First-principles data

formula  case  functional  remark  result
surface decomposition of SiH3F* to SiH2F* + H* on the Si termination of TaSi2(10-12)  -  optB88-vdW//rev-vdW-DF2  the same calculation in rev-vdW-DF2 missed its lab check  E_TS − E_IS, with the adsorbed reactant as initial state 0.09 eV; apparent activation energy relative to the gas-phase reactant -0.74 eV
reaction Al(CH3CH(CH2)CH3)2(hfac)* → Al(CH3CH(CH2)CH3)2* + hfac* on Al-terminated θ-CuAl2(001)  hfac: hexafluoroacetylacetonate  RPBE//rev-vdW-DF2  DFT didn't follow the whole path  E_TS − E_IS, with the adsorbed reactant as initial state 0.77 eV; apparent activation energy relative to the gas-phase reactant 0.34 eV
bond scission of adsorbed CHC(CH)N that gives CHCCH* and N* on molybdenum (111)  -  RPBE//rev-vdW-DF2  -  E_TS − E_IS, with the adsorbed reactant as initial state 0.67 eV
elementary step H2* → 2H* on Rh(111) with a Cl precoverage of 7.0 × 10¹⁴ atoms/cm²  1.01 nm² cell  r2SCAN+rVV10//rev-vdW-DF2  the same calculation in rev-vdW-DF2 missed its lab check on clean surfaces' barriers; the slab's lower magnetic state isn't used  E_TS − E_IS, with the adsorbed reactant as initial state 0.06 eV; reverse activation energy relative to the separately adsorbed products 0.74 eV; apparent activation energy relative to the gas-phase reactant 0.06 eV
splitting of surface-bound SiHCl3 into surface-bound SiCl3 and one hydrogen adatom on the molybdenum/silicon-terminated (110) face of tetragonal MoSi2  -  rev-vdW-DF2  this method missed its lab check; the saddle is mainly another motion than the bond's breaking  E_TS − E_IS, with the adsorbed reactant as initial state 0.16 eV; apparent activation energy relative to the gas-phase reactant -1.67 eV
bond scission of adsorbed SiHCl3 that gives SiHCl2* and Cl* on ruthenium (0001)  -  optB88-vdW//rev-vdW-DF2  the same calculation in rev-vdW-DF2 missed its lab check; it probably has a faster way to split; the saddle is mainly another motion than the bond's breaking; further bonds break past the saddle  E_TS − E_IS, with the adsorbed reactant as initial state 0.24 eV; apparent activation energy relative to the gas-phase reactant -0.36 eV
CH3N(CH3)CH2CN(CH)CH3* → CH3N(CH2)CH2CN(CH)CH3* + H* on Al/Co-terminated CoAl(110)  -  optB88-vdW//rev-vdW-DF2  the same calculation in rev-vdW-DF2 missed its lab check  E_TS − E_IS, with the adsorbed reactant as initial state 0.78 eV
AlCl2I* → AlClI* + Cl* on Al/Ni-terminated NiAl(110)  -  RPBE//rev-vdW-DF2  a pose with a barely broken bond is lower  E_TS − E_IS, with the adsorbed reactant as initial state 0.45 eV